Calculated properties

With PBEsol + non-self-consistent spin-orbit coupling on rescaled r2SCAN geometries, we obtain for a free-standing 2.97 nm thick (111) film of Nb (Im-3m) (31 atomic layers, 300 K, current along [1-21]) (remark: not checked against measurements; a slightly lower magnetic state may exist) a ballistic conductance per unit width of 28.1 G₀/nm, a ballistic electrical conductance divided by cross-section area of 0.740 ×10¹⁵ S/m², an area-normalized ballistic conductance relative to bulk of 0.385 and an electrical conductivity normalized to the bulk value for the same constant relaxation time of 0.181.
Calculations on a Ga atom (bonded to 4 O; 2.67 Å from the defect) at interstitial H (charge -1; as a hydroxyl; nearest metals Ga at 2.3 Å, Zn at 2.6 Å, Ga at 2.7 Å, Ga at 3.0 Å and In at 3.6 Å) in reduced-density amorphous InGaZnO₄ (ρ = 5.24 g cm⁻³) with HSE06 on r2SCAN geometries (remark: such values missed their lab check; a learned potential made the glass; metals trap two of the electrons, and in HSE06 such forms are almost never as stable as charge +1) yield a ⁷¹Ga NMR quadrupolar coupling parameter C_Q of -26.9 MHz.